* TiNiSi2 (Pmn21), (100) surface, 9.5 Å film: GGA-PBEsol ⟨dNN⟩ 2.382 angstrom, slab thickness between the outermost nuclei 7.850 angstrom, shortest interatomic distance 2.289 angstrom
* ordered NiGe₀.₅Si₀.₅ (P2₁/m), (0 1 0) surface, 6.8 Å film: GGA-PBE ⟨dNN⟩ 2.285 angstrom, slab thickness between the outermost nuclei 5.280 angstrom, shortest interatomic distance 2.252 angstrom
* ordered Ga₀.₄Al₀.₆As₀.₆Sb₀.₄ (Cm), neutral Sb-site vacancy (V_Sb) (next to 4 Al), 30-atom cell: r²SCAN (remark: doubtful: the moment doesn't fit the electron count, so bands are partly filled on this k-mesh) M_tot per cell 0.546 μ_B, highest spin magnetic moment among all atomic sites 0.058 μ_B
* Ag4SO (P-43m), F substituting for O, 1 in 4: GGA-PBE calculated largest gap near EF 0.301 eV, calculated gap between the highest occupied and lowest unoccupied levels 0.000 eV